Task: estimate the PBE0-D3(BJ)/SMD//B3LYP-D4 result for the aqueous cleavage of the Si-Si bond of Si(OH)F2-SiH3 (a cluster model of silicon) by OH⁻ (3 further explicit waters, etchant at 1 mol/L, an alternative to the lowest path found, associative path) (remark: this method missed its lab check).
Answer: Gibbs energy barrier at 25 °C (largest rise from the reactants or any minimum reached first) 50.1 kJ/mol

Q: What does r2SCAN ΔSCF on r2SCAN+rVV10 geometries give for a Cl atom (in ClHSi; bonded to Si; accepting an H bond from O) of the adsorbed product of the step O-H* + O-SiHCl2* → (O)2SiHCl* + HCl (earlier: SiHCl3 binds at O-H and loses Cl as HCl) on amorphous InGaZnO4 with 6.9 OH per nm² (coverage 0.86 per nm²) (remark: its lab check passed, but had no case like this; one small patch, and a learned potential made the glass; the surface is metastable, as it has a lower form; the product may have lower forms)?
A: The core-level Cl 2p3/2 binding energy (from the vacuum level of the adsorbate-free surface, calibrated to one measured line) is 204.52 eV.

Q: What does r2SCAN+rVV10 give for the AlN(10-10)-supported Au_4 cluster (bare support) (lowest heaped or upright form)?
A: The shortest Au-Au distance within the cluster is 2.53 Å, the shortest distance to a surface N atom is 2.07 Å, the net Bader charge on the cluster is -0.79 e, the net Hirshfeld spin moment on the cluster is 0.0 μB and the adhesion energy against the free cluster frozen in this shape (positive if bound) is 5.85 eV.

Task: estimate the r²SCAN result for beryllium diffusing interstitially in hexagonal GaN (path: the lowest for long-range travel within one plane, charge +2) (remark: a rival form or path lies close; not checked against measurements).
Answer: migration volume (positive if pressure raises the barrier) -0.5 Å³, slope of the migration barrier with tensile biaxial strain in the (001) plane 24 meV/%, slope of the migration barrier with tensile strain under uniaxial stress along [100] (minimum over orientations) 8 meV/% and slope of the migration barrier with tensile strain under uniaxial stress along [100] (maximum over orientations) 9 meV/%

Q: What does rev-vdW-DF2 give for Br substituting for one Co atom at a depth of 3.8 Å in Si-terminated CoSi2(111)?
A: The height of Br above the clean surface's top atoms is -3.48 Å, the displacement of Br from the lattice site is 0.29 Å, the distance from Br to the nearest Si is 2.64 Å, the Bader charge of Br is -0.69 e and the largest displacement of a host atom is 0.87 Å.

Task: estimate the r2SCAN+rVV10 result for zinc- and zirconium-codoped wurtzite Al0.75Sc0.25N, with 2.08% and 2.08% of cation sites occupied, respectively (stress-free, one quasi-random Al34Sc12ZrZnN48 cell).
Answer: static permittivity perpendicular to c (at fixed strain) 9.31 and static permittivity along c (at fixed strain) 12.34

Q: What does RPBE on r2SCAN+rVV10 geometries give for a shorted capacitor of polar (Pca21) Hf0.5Zr0.5O2 (001) between N-ended MoN(0001) electrodes (8 cation planes thick, ordered alloy, NiAs-type MoN strained to fit the film, abrupt single-domain model, polarization counted from cubic fluorite) (remark: the same calculation in r2SCAN+rVV10 missed its lab check; the electrode is strained by up to 8.1%; an electrode reconstructed; includes any change in the interface's bonding)?
A: The change in the electron barrier on polarization switching (pointing away from the electrode minus toward it) is -0.37 eV.

Task: estimate the PBE0-D3(BJ)/SMD//B3LYP-D4 with no outer waters result for the electrode reaction [Mo(OH)3(H2O)3]⁺ + H⁺ + e⁻ ⇄ [Mo(OH)2(H2O)4]⁺ in aqueous media (remark: the same calculation in ωB97M-V/SMD missed its lab check; the method's mean absolute error on like measurements is 0.38 V).
Answer: standard reduction potential vs SHE -0.16 V

Task: estimate the HSE result for the V_Al–V_O complex in theta-Al2O3 [C2/m, monoclinic] (charge -2, spin 1/2, on the Al site with 4 O at a mean 1.77 Å and the O site with 3 Al at a mean 1.83 Å, about Cs symmetry, nucleus: Al with 6 O at 1.84 to 1.96 Å, part of the defect, 4.75 Å from the atom with the most spin) (remark: the isotropic part lacks core polarization).
Answer: principal ²⁷Al hyperfine value (smallest in size) 0.16 MHz, principal ²⁷Al hyperfine value (middle in size) -0.68 MHz and principal ²⁷Al hyperfine value (largest in size) -0.70 MHz

Q: What does HSE06 on r2SCAN geometries give for a Ga atom (bonded to 4 O; 2.74 Å from the defect) at an O vacancy holding two H (charge +2; as one H on metal and a hydroxyl; the missing O was bonded to 1 In and 2 Ga; nearest metals Ga at 1.6 Å, In at 2.1 Å, Ga at 2.7 Å, Ga at 3.0 Å and In at 3.2 Å) in non-crystalline In-Ga oxide of metal composition In:Ga = 1:1 (remark: such values missed their lab check; a learned potential made the glass)?
A: The quadrupole coupling C_Q of ⁷¹Ga is -25.9 MHz.

Task: estimate the rev-vdW-DF2 result for the band of the Si-Si stretch of SiH3 bonded to Si (mixed with the Si-Si stretch of SiH2 bonded to two Si; motion of the slab's own bonds; one mode per cell) at the reacting site after the step Si2H6(g) → Si2H5* + H* (at an adatom and the nearest rest atom (bare Si and bare Si)) on clean Si(111)-2×2 with adatoms (1.5 nm² cell) (remark: the product may have lower forms).
Answer: harmonic wavenumber 388 cm-1

Q: What does r2SCAN+rVV10 give for polar orthorhombic ZrO2 with Ti substituting for 18.8% of the cations (stress-free, one quasi-random Zr26Ti6O64 cell) (remark: not checked against measurements; uncertain, as one strain is very soft)?
A: The Hill bulk modulus is 105 GPa and the Hill shear modulus is 85 GPa.